Relaxed structures from a DFT study of an O vacancy near the interface of amorphous SiO2 on β-Ga2O3(010)

They can include metastable forms and reference structures, such as a clean host or a free molecule. Learned potentials proposed many of the starting structures, and made any amorphous part.

A periodic cell (Ga64O175Si40, charge +1, net moment 1 μB), relaxed in r2SCAN:
279
Lattice="12.2476 0 0 -2.7362 11.2917 0 0 0 24.9266" pbc="T T T"
O 1.228 3.085 0.136
O 8.759 5.121 0.341
O 9.947 2.724 0.433
Ga 6.739 5.1 0.519
Ga 9.788 6.724 0.46
O 7.642 10.495 0.531
Ga 0.23 4.534 0.57
Ga 4.12 0.914 0.658
O 6.11 1.348 0.807
O 5.259 4.18 0.766
O 4.605 7.033 0.784
O 8.406 8.057 0.764
O 3.979 9.61 0.789
O 1.125 6.102 0.877
O 2.229 0.656 1.005
O 0.543 8.799 0.986
Ga 5.57 10.372 0.974
Ga -2.14 11.195 0.98
Ga 2.888 6.407 1.203
O -1.498 6.816 2.04
O -0.715 4.133 2.164
Ga 0.415 7.45 2.202
Ga 2.898 9.541 2.218
O -2.224 9.779 2.179
O 0.007 1.173 2.287
Ga 4.459 3.832 2.291
O 6.943 5.904 2.271
Ga 7.09 1.539 2.387
Ga 1.881 1.782 2.437
O 3.782 2.127 2.356
O 7.835 3.23 2.365
Ga 9.756 3.398 2.358
Ga 5.669 7.213 2.39
O 6.337 8.94 2.356
O 1.786 10.954 2.352
O 8.363 0.2 2.49
O 3.154 5.13 2.497
O 2.441 7.708 2.503
Ga 8.273 9.081 2.469
Ga 0.284 4.311 3.727
Ga 7.239 4.581 3.732
O 9.254 4.819 3.728
Ga 9.882 6.571 3.684
Ga -1.073 9.945 3.69
Ga 11.245 0.89 3.766
O 10.026 2.258 3.805
O 1.538 2.979 3.833
O 0.869 6.064 3.837
O 8.602 7.885 3.846
O 0.051 8.515 3.777
O 3.962 9.645 3.833
O 2.279 0.41 3.885
Ga 4.3 0.681 3.875
O 6.113 1.317 3.912
O 5.416 4.003 3.881
O 4.73 6.933 3.918
Ga 5.783 10.222 3.922
O 7.831 10.439 3.862
Ga 2.876 6.333 3.991
O -0.036 1.097 5.333
Ga 1.791 1.718 5.333
O 7.751 3.2 5.338
Ga 9.722 3.453 5.3
O -0.689 4.05 5.275
O 7.026 5.719 5.326
O -1.451 6.738 5.282
Ga 0.375 7.366 5.33
O -2.046 9.712 5.285
O 8.348 0.076 5.441
Ga 7.136 1.451 5.419
O 3.769 1.983 5.382
Ga 4.396 3.75 5.405
O 3.144 5.104 5.442
Ga 5.783 7.062 5.422
O 2.363 7.628 5.415
O 6.353 8.848 5.377
Ga 8.361 9.104 5.367
Ga 2.985 9.396 5.357
O 1.735 10.739 5.405
Ga 11.213 0.857 6.847
O 9.963 2.187 6.768
O 1.557 2.876 6.836
Ga 0.341 4.244 6.781
Ga 7.215 4.497 6.82
O 9.226 4.724 6.777
Ga 9.776 6.502 6.797
O 8.578 7.891 6.839
Ga -1.053 9.873 6.831
O 2.298 0.354 6.905
Ga 4.272 0.613 6.924
O 6.088 1.198 6.916
O 0.909 6.003 6.892
O 4.774 6.866 6.948
O 0.141 8.491 6.894
O 3.969 9.564 6.921
Ga 5.819 10.134 6.898
O 7.847 10.399 6.875
O 5.374 3.917 6.967
Ga 2.918 6.27 6.956
Ga 9.741 3.328 8.227
Ga 1.79 1.661 8.296
O 7.729 3.08 8.339
O -0.665 3.961 8.296
Ga 8.345 9.098 8.336
O 8.333 0.052 8.413
O -0.036 1.015 8.393
O 7.066 5.682 8.356
O -1.476 6.646 8.352
Ga 0.362 7.253 8.404
O 2.352 7.597 8.434
O 6.345 8.822 8.416
O -2.053 9.637 8.373
Ga 7.053 1.358 8.46
O 3.774 1.972 8.483
O 3.147 5.076 8.464
Ga 5.809 7.02 8.483
Ga 2.977 9.359 8.465
O 1.756 10.738 8.518
Ga 4.437 3.762 8.596
O 9.267 4.653 9.553
O 10.081 2.205 9.847
O 1.473 2.753 9.82
Ga 0.342 4.168 9.798
Ga 7.327 4.39 9.819
Ga 9.742 6.438 9.849
O 8.544 7.815 9.786
Ga 11.219 0.806 9.939
O 0.897 5.896 9.935
Ga -1.077 9.713 9.93
Ga 5.832 10.155 9.865
O 7.817 10.391 9.865
O 2.27 0.189 9.97
Ga 4.233 0.681 10.009
O 6.069 1.237 10.023
Ga 2.892 6.308 9.953
O 4.783 6.887 9.988
O -0.109 8.192 10.023
O 3.981 9.623 9.992
O 5.517 4.075 10.092
Ga 9.781 3.629 11.084
Ga 1.765 1.61 11.273
O 3.46 5.061 11.332
O 2.401 7.575 11.328
Ga 8.155 8.758 11.335
O 3.604 1.853 11.432
O 8.019 3.192 11.38
O -0.625 3.759 11.411
Ga 5.271 5.745 11.362
O 7.193 5.705 11.361
O 9.908 9.596 11.379
O 8.255 0.191 11.477
Ga 7.08 1.624 11.532
O 0.028 0.844 11.606
O 9.794 5.798 11.638
Ga 0.611 7.165 11.639
Ga 3.088 9.235 11.591
O 6.364 9.197 11.582
O 1.603 10.384 11.793
Ga 3.449 3.507 12.175
Si 8.383 6.12 12.463
Si -2.272 10.78 12.486
O 1.636 3.148 12.567
Si 5.597 10.258 12.598
O 0.561 5.672 12.749
O -0.066 8.496 12.698
Si 0.298 4.118 12.779
O 8.3 7.674 12.783
O 5.955 1.566 12.921
O -0.725 11.076 12.866
O 4.176 9.656 12.973
Si 0.53 9.947 12.971
O 5.085 6.277 13.116
O 4.624 3.751 13.69
O 8.991 10.411 13.668
O 8.46 5.196 13.773
O 6.432 10.814 13.848
O -0.495 3.463 14.004
Si 5.722 2.506 14.167
Si 4.561 5.386 14.315
O 1.056 9.978 14.499
O 7.071 3.195 14.636
Si 7.808 10.9 14.687
O 3.01 5.505 14.797
Si 8.281 4.179 15.01
O 10.947 1.11 15.081
Si 11.071 2.725 15.294
O 9.556 3.267 15.278
O 5.012 1.758 15.381
O 5.567 5.433 15.545
O 1.3 7.479 15.572
Si 1.253 9.098 15.846
O 7.68 9.903 15.927
Si 2.329 6.305 16.059
O 7.965 4.954 16.38
O 7.095 7.385 16.418
O 5.186 9.189 16.549
O 2.669 9.527 16.489
Si 6.661 5.864 16.656
O 3.596 7.067 16.733
Si 6.75 8.906 16.795
Si 4.617 1.972 16.927
O 3.095 1.454 17.038
O 0.136 9.467 16.957
O 1.615 5.245 17.085
Si 3.816 8.622 17.164
O 4.709 3.539 17.352
O 5.586 1.148 17.928
O 6.112 5.568 18.149
O 0.805 1.867 18.288
O 10.524 2.129 18.363
O 6.968 9.087 18.364
Si 2.326 1.372 18.456
O 7.976 1.997 18.5
O 8.779 10.959 18.45
Si 1.084 5.455 18.634
Si -0.021 9.661 18.563
Si 5.259 4.306 18.694
O -0.53 5.372 18.724
O 3.71 8.608 18.784
Si 11.733 1.207 18.912
O 1.594 6.95 18.934
O -1.168 8.632 19.012
O -0.478 11.148 18.957
Si 6.512 1.711 19.14
Si 9.257 2.663 19.222
O 9.393 4.266 19.331
O 1.335 9.438 19.416
Si 7.846 9.969 19.358
O 3.106 2.315 19.499
O 6.051 3.208 19.582
Si 2.358 8.2 19.596
O 4.077 4.795 19.67
O 1.594 4.421 19.782
Si 10.561 5.258 19.859
O 9.832 6.659 20.122
Si 10.137 8.225 20.242
O 8.732 8.982 20.245
Si 2.984 3.739 20.275
O 6.451 0.688 20.376
O 6.915 10.83 20.356
O 11.666 1.171 20.545
O 9.266 2.106 20.742
O 2.647 7.809 21.12
Si 10.177 0.842 21.193
O -0.986 4.835 21.273
O -1.406 8.633 21.638
Si 5.755 0.369 21.813
O 4.245 0.931 21.803
O 3.22 3.401 21.839
O 3.223 10.093 22.142
Si 2.855 8.571 22.527
O 10.083 0.587 22.735
Si 3.445 2.008 22.744
Si 11.122 4.21 22.741
O -0.23 2.87 22.834
O 6.56 1.204 22.939
O 9.539 3.827 22.93
O 1.927 1.437 22.958
O 4.082 7.732 23.234
Si -1.873 8.727 23.167
O 8.825 9.305 23.346
O 1.516 8.433 23.428
Si 0.779 2.099 23.841
O 10.345 7.267 23.803
O 6.391 6.271 24.043
O -0.868 9.713 23.966
O -0.834 5.015 24.117
O 4.092 2.215 24.18
Si 5.302 7.426 24.219
O 6.226 8.813 24.293
Si 7.02 1.565 24.399
O 7.503 3.143 24.377
Si 9.015 3.724 24.429
O 1.55 10.785 24.444
O -0.137 0.868 24.49
Ga 10.213 0.945 24.471
Si 0.712 9.444 24.461
Si 7.811 9.099 24.56
O 8.343 0.648 24.768

A periodic cell (Ga64O175Si40, charge +2), relaxed in r2SCAN:
279
Lattice="12.2476 0 0 -2.7362 11.2917 0 0 0 24.9266" pbc="T T T"
O 1.228 3.087 0.132
O 8.758 5.121 0.338
O 9.945 2.721 0.437
Ga 6.737 5.096 0.513
Ga 9.789 6.72 0.454
O 7.639 10.494 0.519
Ga 0.227 4.533 0.571
Ga 4.121 0.918 0.653
O 6.113 1.346 0.803
O 5.262 4.172 0.772
O 4.603 7.029 0.784
O 8.406 8.056 0.759
O 3.979 9.605 0.784
O 1.122 6.101 0.881
O 2.233 0.658 1.007
O 0.558 8.809 0.994
Ga 5.568 10.373 0.962
Ga -2.136 11.197 0.97
Ga 2.887 6.401 1.204
O -1.496 6.816 2.035
O -0.715 4.132 2.169
Ga 0.415 7.45 2.196
Ga 2.895 9.536 2.21
O -2.224 9.782 2.174
O 0.011 1.171 2.286
Ga 4.461 3.831 2.296
O 6.942 5.903 2.27
O 1.791 10.955 2.347
Ga 7.088 1.538 2.383
Ga 1.88 1.784 2.437
O 3.783 2.126 2.364
O 7.837 3.228 2.372
Ga 9.758 3.391 2.357
Ga 5.667 7.212 2.387
O 6.338 8.94 2.356
O 8.363 0.201 2.482
O 3.152 5.125 2.501
O 2.441 7.703 2.508
Ga 8.275 9.077 2.461
Ga 0.283 4.309 3.732
Ga 7.24 4.585 3.724
O 9.255 4.816 3.735
Ga 9.885 6.568 3.676
Ga -1.072 9.947 3.68
Ga 11.249 0.886 3.764
O 10.029 2.254 3.809
O 1.537 2.978 3.839
O 0.872 6.061 3.849
O 8.604 7.882 3.84
O 0.052 8.516 3.773
O 3.963 9.643 3.83
O 2.281 0.41 3.889
Ga 4.3 0.68 3.865
O 6.112 1.317 3.911
O 5.419 4.003 3.888
O 4.73 6.93 3.919
Ga 5.783 10.221 3.91
O 7.832 10.435 3.863
Ga 2.876 6.328 3.991
O -0.034 1.094 5.336
Ga 1.791 1.721 5.331
Ga 9.722 3.45 5.297
O -0.689 4.049 5.287
O 7.027 5.719 5.33
O -1.447 6.736 5.276
Ga 0.377 7.371 5.318
O -2.045 9.71 5.281
O 8.349 0.075 5.437
Ga 7.136 1.449 5.413
O 3.77 1.981 5.393
O 7.754 3.197 5.351
Ga 4.399 3.747 5.408
O 3.145 5.099 5.449
Ga 5.78 7.061 5.422
O 2.364 7.624 5.425
O 6.354 8.845 5.381
Ga 8.363 9.1 5.353
Ga 2.988 9.393 5.352
O 1.737 10.736 5.401
Ga 11.214 0.854 6.846
O 9.967 2.186 6.776
O 1.553 2.874 6.846
Ga 0.339 4.244 6.79
Ga 7.215 4.498 6.813
O 9.227 4.721 6.787
Ga 9.779 6.499 6.784
O 8.579 7.886 6.83
Ga -1.051 9.874 6.821
O 2.3 0.353 6.914
Ga 4.273 0.611 6.908
O 6.09 1.197 6.916
O 0.913 5.998 6.914
O 0.144 8.492 6.891
O 3.97 9.56 6.923
Ga 5.821 10.131 6.885
O 7.849 10.395 6.879
O 5.376 3.915 6.977
Ga 2.917 6.265 6.957
O 4.771 6.863 6.953
Ga 9.741 3.334 8.222
Ga 1.789 1.66 8.295
O -0.662 3.959 8.318
O -1.468 6.64 8.342
Ga 8.351 9.089 8.314
O 8.344 0.049 8.412
O -0.034 1.008 8.4
O 7.736 3.077 8.362
O 7.061 5.676 8.363
Ga 0.361 7.258 8.392
O 6.351 8.816 8.421
O -2.05 9.631 8.37
Ga 7.062 1.354 8.451
O 3.77 1.975 8.498
O 3.144 5.074 8.48
Ga 5.806 7.017 8.483
O 2.345 7.592 8.455
Ga 2.976 9.355 8.462
O 1.757 10.736 8.514
Ga 4.441 3.763 8.602
O 9.269 4.659 9.561
O 1.46 2.732 9.848
Ga 0.341 4.151 9.818
Ga 7.323 4.396 9.816
Ga 9.761 6.445 9.841
O 8.552 7.809 9.772
Ga 5.829 10.14 9.848
Ga 11.225 0.799 9.943
O 10.101 2.212 9.863
Ga -1.071 9.701 9.921
O 7.825 10.382 9.885
O 2.274 0.174 9.98
Ga 4.243 0.679 9.986
O 6.079 1.235 10.018
O 0.888 5.875 9.996
Ga 2.893 6.306 9.959
O 4.785 6.887 9.996
O -0.116 8.173 10.026
O 3.98 9.621 9.994
O 5.516 4.072 10.115
Ga 9.778 3.635 11.072
Ga 1.785 1.575 11.278
O 2.406 7.563 11.347
Ga 8.15 8.774 11.295
O 3.621 1.833 11.434
O 8.029 3.195 11.417
O 3.46 5.067 11.357
O 7.2 5.711 11.372
Ga 5.274 5.755 11.373
O 9.915 9.588 11.387
O 8.27 0.197 11.487
Ga 7.084 1.624 11.523
O -0.628 3.731 11.494
O 0.029 0.837 11.642
O 9.805 5.814 11.642
Ga 0.614 7.155 11.644
Ga 3.096 9.224 11.594
O 6.352 9.183 11.571
O 1.616 10.368 11.796
Ga 3.493 3.49 12.149
Si 8.392 6.154 12.448
Si -2.243 10.764 12.491
O 1.67 3.141 12.588
Si 5.598 10.248 12.58
O -0.064 8.486 12.703
Si 0.364 4.121 12.782
O 0.555 5.674 12.817
O 8.302 7.706 12.768
O 5.968 1.556 12.924
O -0.701 11.073 12.862
O 4.184 9.658 12.982
Si 0.549 9.932 12.972
O 5.097 6.27 13.135
O 4.638 3.74 13.692
O 9.065 10.425 13.729
O 8.482 5.244 13.787
O 6.474 10.795 13.827
O -0.357 3.421 14.119
Si 5.731 2.498 14.164
Si 4.557 5.375 14.323
O 1.066 9.974 14.5
O 7.112 3.182 14.598
Si 7.821 10.79 14.69
O 3.013 5.493 14.815
Si 10.844 2.605 14.928
Si 8.215 4.252 15.009
O 10.91 1.066 15.139
O 9.556 3.351 15.316
O 5.058 1.764 15.4
O 5.575 5.393 15.55
O 1.308 7.478 15.576
Si 1.254 9.098 15.85
O 7.689 9.857 15.954
Si 2.334 6.308 16.073
O 7.944 4.954 16.411
O 7.06 7.368 16.437
O 2.669 9.531 16.493
O 5.186 9.208 16.577
Si 6.622 5.854 16.694
O 3.61 7.073 16.734
Si 6.733 8.883 16.842
Si 4.627 1.967 16.94
O 3.101 1.451 17.016
O 0.131 9.469 16.951
O 1.606 5.251 17.093
Si 3.81 8.63 17.179
O 4.71 3.531 17.369
O 5.58 1.139 17.947
O 0.777 1.863 18.181
O 6.088 5.56 18.183
O 10.512 2.18 18.286
Si 2.299 1.375 18.419
O 6.976 9.063 18.401
O 8.724 10.987 18.401
O 7.96 2.028 18.477
Si 1.068 5.48 18.644
Si -0.026 9.671 18.558
Si 5.236 4.29 18.725
O -0.547 5.404 18.721
O 3.705 8.616 18.794
Si 11.707 1.234 18.852
O 1.587 6.974 18.924
O -0.516 11.155 18.928
O -1.159 8.63 19.013
Si 6.513 1.71 19.153
Si 9.249 2.701 19.182
O 9.38 4.303 19.294
O 1.333 9.466 19.41
Si 7.845 9.995 19.364
O 3.043 2.323 19.479
O 6.032 3.197 19.609
Si 2.346 8.22 19.605
O 4.045 4.785 19.678
O 1.561 4.439 19.791
Si 10.541 5.289 19.858
O 9.808 6.688 20.123
Si 2.943 3.736 20.28
Si 10.146 8.248 20.252
O 8.766 9.051 20.254
O 6.912 10.864 20.348
O 6.474 0.68 20.38
O 11.66 1.216 20.482
O 9.275 2.142 20.697
O 2.626 7.816 21.123
Si 10.183 0.885 21.167
O -1.012 4.85 21.267
O -1.389 8.64 21.645
Si 5.758 0.368 21.814
O 4.249 0.936 21.787
O 3.193 3.389 21.835
O 3.221 10.093 22.144
Si 2.848 8.572 22.534
O 10.104 0.647 22.71
Si 3.441 2 22.74
Si 11.12 4.214 22.737
O -0.209 2.888 22.814
O 6.558 1.211 22.934
O 9.542 3.813 22.93
O 1.926 1.422 22.961
O 4.075 7.729 23.233
Si -1.872 8.73 23.173
O 8.823 9.304 23.339
O 1.508 8.435 23.431
Si 0.781 2.104 23.834
O 10.346 7.267 23.799
O 6.386 6.266 24.039
O -0.876 9.716 23.985
O -0.842 5.012 24.12
O 4.092 2.216 24.172
Si 5.297 7.422 24.216
O 6.223 8.809 24.288
Si 7.021 1.568 24.394
O 7.504 3.145 24.378
Si 9.017 3.723 24.429
O 1.548 10.791 24.435
O -0.14 0.876 24.485
Ga 10.212 0.946 24.461
Si 0.711 9.45 24.465
Si 7.809 9.095 24.554
O 8.345 0.644 24.75

A periodic cell (Ga64O175Si40, charge +2), relaxed in HSE06:
279
Lattice="12.2476 0 0 -2.7362 11.2917 0 0 0 24.9266" pbc="T T T"
O 1.214 3.083 0.134
O 9.943 2.745 0.42
O 8.755 5.11 0.355
Ga 0.234 4.56 0.527
Ga 6.731 5.104 0.537
Ga 9.728 6.746 0.539
O 7.623 10.497 0.531
Ga 4.137 0.89 0.664
O 6.124 1.351 0.807
O 5.277 4.157 0.785
O 4.601 7.035 0.781
O 8.375 8.08 0.802
O 4.001 9.611 0.819
O 1.112 6.118 0.911
O 2.247 0.667 1.006
O 0.474 8.815 1.018
Ga 5.574 10.402 0.992
Ga -2.112 11.2 0.978
Ga 2.869 6.45 1.207
O -0.738 4.18 2.126
O -1.534 6.842 2.092
O 0.012 1.209 2.236
Ga 0.388 7.47 2.233
Ga 2.91 9.571 2.235
O -2.248 9.825 2.213
Ga 9.735 3.455 2.336
Ga 4.441 3.861 2.296
O 6.921 5.933 2.276
O 1.799 10.985 2.349
Ga 7.085 1.577 2.387
Ga 1.877 1.819 2.408
O 3.773 2.153 2.374
O 7.822 3.269 2.366
Ga 5.651 7.246 2.385
O 6.325 8.97 2.381
O 8.347 0.23 2.507
O 3.162 5.179 2.499
O 2.425 7.749 2.507
Ga 8.252 9.119 2.487
Ga 11.218 0.934 3.676
Ga 0.261 4.358 3.687
Ga 7.214 4.616 3.736
O 9.226 4.859 3.743
Ga 9.855 6.609 3.727
Ga -1.097 9.987 3.728
O 10.012 2.306 3.772
O 1.519 3.029 3.791
O 0.851 6.109 3.838
O 0.02 8.553 3.806
O 2.272 0.451 3.88
Ga 4.287 0.728 3.855
O 6.102 1.359 3.912
O 5.395 4.04 3.887
O 4.712 6.978 3.916
O 8.59 7.938 3.874
O 3.948 9.683 3.857
Ga 5.764 10.26 3.934
O 7.809 10.489 3.869
Ga 2.856 6.377 3.99
O -0.042 1.153 5.225
O -0.713 4.098 5.239
Ga 1.777 1.785 5.287
O 7.73 3.241 5.34
Ga 9.696 3.502 5.274
O 6.995 5.756 5.334
O -1.469 6.775 5.31
O -2.066 9.775 5.332
Ga 7.107 1.495 5.425
O 3.746 2.034 5.39
Ga 4.371 3.803 5.402
O 3.123 5.157 5.447
Ga 5.754 7.1 5.418
Ga 0.351 7.42 5.351
O 2.337 7.678 5.427
O 6.333 8.886 5.392
Ga 8.346 9.151 5.376
Ga 2.963 9.443 5.371
O 1.72 10.792 5.399
O 8.316 0.114 5.461
Ga 11.158 0.907 6.666
O 9.945 2.26 6.747
Ga 0.304 4.309 6.743
O 1.52 2.938 6.795
Ga 7.193 4.536 6.821
O 9.207 4.777 6.793
Ga 9.771 6.546 6.824
O 8.58 7.938 6.846
O 2.273 0.416 6.927
Ga 4.236 0.662 6.897
O 6.062 1.238 6.931
O 0.878 6.056 6.891
O 4.745 6.901 6.945
O 0.089 8.533 6.929
Ga -1.082 9.934 6.891
Ga 5.793 10.156 6.897
O 7.818 10.448 6.875
O 5.347 3.962 6.965
Ga 2.878 6.323 6.957
O 3.926 9.618 6.951
O -0.078 1.035 8.215
Ga 9.719 3.449 8.216
Ga 1.727 1.756 8.251
O 7.717 3.127 8.306
O -0.676 3.998 8.264
Ga 8.349 9.089 8.336
O 8.341 0.079 8.445
O 7.072 5.714 8.367
O -1.504 6.652 8.386
Ga 0.314 7.296 8.434
O 2.293 7.643 8.444
O 6.332 8.833 8.394
O -2.07 9.71 8.444
Ga 7.053 1.401 8.458
O 3.698 2.053 8.506
O 3.109 5.125 8.473
Ga 5.79 7.029 8.466
Ga 2.888 9.409 8.467
O 1.667 10.796 8.513
Ga 4.417 3.833 8.581
Ga 10.945 0.75 9.488
O 10.038 2.213 9.737
O 9.299 4.62 9.717
Ga 0.275 4.198 9.794
Ga 7.336 4.383 9.828
O 8.623 7.896 9.821
Ga 5.74 10.083 9.836
O 1.298 2.671 9.852
O 0.873 5.917 9.944
Ga 9.742 6.428 9.904
O 7.794 10.375 9.855
Ga 4.173 0.775 9.951
O 6.029 1.23 9.994
Ga 2.857 6.349 9.958
O 4.753 6.939 9.965
O 3.896 9.635 9.988
O 5.487 4.154 10.065
O -0.188 8.22 10.071
Ga -1.154 9.75 10.051
O 2.194 0.212 10.152
O 7.843 3.142 11.235
Ga 9.711 3.301 11.23
Ga 5.303 5.811 11.312
O 7.215 5.785 11.313
O 2.352 7.579 11.331
Ga 8.169 8.853 11.333
Ga 1.74 1.652 11.364
O 3.605 1.885 11.432
O -0.636 3.879 11.398
O 3.502 5.147 11.38
O 6.317 9.102 11.433
O 8.206 0.083 11.496
Ga 7.058 1.532 11.514
O 9.816 9.884 11.518
Ga 3.084 9.209 11.622
O 9.823 6.095 11.715
Ga 0.557 7.19 11.652
O 1.644 10.329 11.919
Ga 3.525 3.551 12.111
Si 8.368 6.28 12.41
O 0.059 1.023 12.537
O 1.703 3.272 12.49
Si 5.627 10.107 12.551
O 9.886 2.197 12.688
Si 0.33 4.197 12.731
O -0.133 8.496 12.732
O 0.574 5.739 12.823
O 8.165 7.801 12.818
Si -2.151 10.745 12.877
O 5.989 1.427 12.95
O 4.234 9.504 12.992
O 5.189 6.243 13.133
Si 0.6 9.865 13.078
O -0.59 11.034 13.082
Si 11.18 1.948 13.55
O 4.768 3.701 13.668
O 8.312 5.291 13.712
O 6.65 10.438 13.734
O -0.36 3.347 13.94
O 9.26 10.132 14.079
Si 5.783 2.385 14.162
Si 4.713 5.304 14.288
O 7.191 3.069 14.61
O 1.183 9.782 14.577
Si 7.878 10.692 14.737
O 10.89 1.002 14.823
Si 7.599 4.569 14.904
O 3.273 5.391 14.968
O 5.077 1.722 15.41
O 6.038 5.298 15.371
O 1.453 7.312 15.654
Si 1.319 8.925 15.93
O 7.62 9.969 16.122
Si 2.493 6.186 16.187
O 8.131 4.949 16.378
O 7.145 7.4 16.531
O 2.689 9.39 16.637
O 5.195 9.153 16.702
Si 6.868 5.882 16.837
Si 4.645 1.952 16.944
O 3.758 6.965 16.853
O 3.103 1.51 17.015
Si 6.749 8.919 16.962
O 0.151 9.273 16.986
O 1.768 5.113 17.169
O 4.825 3.531 17.325
Si 3.854 8.53 17.316
O 5.566 1.109 17.961
O 6.189 5.501 18.21
O 0.81 1.787 18.309
Si 2.344 1.342 18.436
O 10.52 1.986 18.35
O 7.969 1.926 18.491
O 6.977 9.008 18.523
Si -0.013 9.579 18.576
O 8.829 10.846 18.568
Si 5.296 4.229 18.729
O -0.481 5.281 18.689
Si 1.129 5.37 18.67
Si 11.744 1.123 18.942
O 1.61 6.878 18.942
O 3.723 8.508 18.924
O -0.391 11.104 18.871
O -1.207 8.631 19.061
Si 6.525 1.639 19.165
Si 9.274 2.577 19.188
O 9.429 4.184 19.243
O 3.125 2.28 19.484
O 1.319 9.348 19.458
Si 7.88 9.899 19.497
O 6.078 3.142 19.612
O 4.101 4.739 19.659
Si 2.331 8.114 19.674
O 1.622 4.375 19.85
Si 10.585 5.174 19.8
O 9.85 6.576 20.041
Si 3.015 3.684 20.295
Si 10.141 8.132 20.284
O 6.453 0.62 20.395
O 8.731 8.876 20.37
O 6.944 10.786 20.45
O 11.668 1.156 20.571
O 9.26 2.071 20.722
Si 10.185 0.841 21.225
O -0.981 4.756 21.214
O 2.562 7.711 21.197
O -1.391 8.471 21.684
Si 5.753 0.307 21.834
O 4.251 0.883 21.82
O 3.283 3.357 21.844
O 3.191 10.024 22.134
Si 2.837 8.514 22.57
Si 11.147 4.187 22.707
O 10.073 0.624 22.764
Si 3.468 1.971 22.76
O -0.242 2.826 22.828
O 9.556 3.861 22.927
O 6.568 1.131 22.954
O 1.939 1.441 22.965
O 4.096 7.7 23.231
Si -1.867 8.671 23.203
O 8.841 9.278 23.372
O 1.539 8.379 23.518
Si 0.781 2.09 23.841
O 10.34 7.25 23.903
O -0.85 9.69 23.936
O -0.734 5.035 24.018
O 6.396 6.258 24.055
O 4.117 2.182 24.188
Si 5.312 7.415 24.22
O 7.507 3.132 24.337
O 6.231 8.798 24.281
Si 7.028 1.557 24.397
Si 9.007 3.731 24.409
O -0.125 0.851 24.488
Ga 10.225 0.963 24.493
Si 0.703 9.421 24.489
O 1.552 10.751 24.462
Si 7.802 9.102 24.568
O 8.355 0.664 24.79
